DFT results

With PET-OMat-S (machine-learned potential), we obtain for Ti2NbVO8 (space group C222) a V/N of 12.4 Å³/atom.